{"compound": "lithium strontium germanide (LiSr2Ge3)", "space_group": "Pnnm", "system": "-3% uniaxial strain along [010]", "method": "MACE-MPA-0 (machine-learned potential)", "energy relative to the unstrained cell [meV/atom]": 5.014, "uniaxial stress, positive in tension [GPa]": -2.155}
{"compound": "In4TeSe2S", "space_group": "P3m1", "method": "PET-OMat-S+D3(BJ) (machine-learned potential)", "lowest optical phonon at the zone centre (negative if imaginary) [cm⁻¹]": 18.23}
{"compound": "lithium barium tantalum oxide (Li2BaTa2O7)", "space_group": "I4/mmm", "method": "vdW-DF-cx", "hole mass (harmonic mean over directions) [m_e]": 1.401}
{"compound": "Hf3N2O3", "space_group": "Cmcm", "system": "at 6 GPa", "method": "MACE-MPA-0 (machine-learned potential)", "volume [Å³/atom]": 14}